| crystal | symmetry | method | calculated absorption edge offset above E<sub>g</sub> [eV] | direct absorption onset at α = 10 μm⁻¹ [eV] | direct contribution to the absorption coefficient at 589 nm [per μm] | theoretical maximum power conversion efficiency of a 0.5 μm thick solar cell from direct absorption [%] |
|---|---|---|---|---|---|---|
| KHgPuS3 | Cmcm | r²SCAN+rVV10 shifted to the HSE06 gap | 0.15 | 2.46 | 1.5 | 20.6 |